{"formula": "RuIr", "sg": "P4/mmm, tetragonal", "case": "neutral Vac(Ir) center, 32-atom supercell, Ru-rich conditions", "xc": "PBE", "formation energy [eV]": 2.81}
{"formula": "GeSSe", "sg": "P3m1", "case": "sheet, 3 layers", "xc": "HSE06", "remark": "doubtful: the step to a band edge, which was taken from another method's bands, may not hold here", "calculated band-gap energy [eV]": 0.46}
{"formula": "Fe3Ni2", "sg": "C2/m, monoclinic", "xc": "EAM (force field)", "isotropic shear modulus μ (Hill approximation) [GPa]": 50.37, "Young's modulus E in the Hill approximation [GPa]": 135.6, "VRH Poisson's ratio": 0.346, "vL (polycrystal) [km s⁻¹]": 5.118, "transverse wave speed cT in a polycrystalline solid [km s⁻¹]": 2.485, "θD^el [K]": 367.3, "expt.": "Fe0.60Ni0.40 (alloy, Fm-3m): shear modulus 72 GPa (paramagnetic-state modulus)"}
{"formula": "Bi7SbTe12", "sg": "R3m, rhombohedral", "xc": "PBE+D3(BJ)", "crystallographic density Dx [g cm⁻³]": 7.762, "mean NN distance [Å]": 3.080, "lattice parameter a [Å]": 8.743, "c lattice constant [Å]": 30.21, "average distance between Bi and its 6 nearest neighbours [Å]": 3.153, "average distance between Sb and its 6 nearest neighbours [Å]": 3.099}
{"formula": "AlCu", "sg": "P-6m2", "case": "neutral B interstitial, 36-atom cell", "xc": "PBE", "DOS near EF (about ±0.4 eV) [states/eV per atom]": 0.272}
{"formula": "Zn3SSe2", "sg": "P63mc, hexagonal", "case": "neutral S(Se) center (site 1 of 2), relative to the pure elements, supercell of 36 atoms", "xc": "PBE+D3(BJ)", "formation energy [eV]": -0.51}
{"formula": "zinc-blende GaSb", "sg": "F-43m", "case": "(110) surface, 4.3 Å film", "xc": "PBEsol", "mean NN distance [Å]": 2.607, "separation of the film's two opposite outermost atomic planes [Å]": 2.755, "minimum interatomic distance [Å]": 2.607}
{"formula": "HfSnS2Se2", "sg": "P2/m", "xc": "r2SCAN+rVV10", "K0 [GPa]": 34}
{"formula": "ordered HfS1.5Se0.5", "sg": "P3m1, trigonal", "case": "neutral Vac(Se) center, relative to the pure elements, supercell of 24 atoms", "xc": "PBE+D3(BJ)", "formation energy [eV]": 1.80}
{"formula": "InPb", "sg": "C2/m, monoclinic", "case": "(010) slab, thickness t = 13.7 Å", "xc": "PBEsol", "mean NN distance [Å]": 3.251, "separation of the film's two opposite outermost atomic planes [Å]": 11.56, "minimum interatomic distance [Å]": 3.222}
{"formula": "CuAu-I ordered In0.5Ga0.5As", "case": "S(As) center, substitution level 1/16", "xc": "PBE", "calculated energy separation between the highest filled and lowest empty states [eV]": 0.000}
{"formula": "Ca2Ti2MnO8", "sg": "C2/m, monoclinic", "xc": "HSE06", "magnetization M [μ_B/atom]": 0.23}
{"formula": "GeSi2N4", "sg": "P21/m, monoclinic", "case": "(010) slab, thickness t = 4.4 Å", "xc": "PBE+D3", "remark": "doubtful: it includes the strain energy of another functional's geometry", "γ_surf [J m⁻²]": 2.78}
{"formula": "ordered PtGe0.5Si0.5", "sg": "P21/c, monoclinic", "case": "(001) slab, thickness t = 7.3 Å", "xc": "r2SCAN+rVV10", "workfunction [eV]": 4.94}
{"formula": "WMn", "sg": "Cmm2, orthorhombic", "case": "(010) slab, thickness t = 8.5 Å", "xc": "r2SCAN", "magnetization M [μ_B/atom]": 0.99}
{"formula": "La2HfTiO7", "sg": "Imma, orthorhombic", "xc": "PBEsol", "harmonic average of the effective mass of holes over crystal directions [mₑ]": 0.667, "formation energy referenced to the Fd-3m phases of La2Hf2O7 and La2Ti2O7 [meV per atom]": 3.249}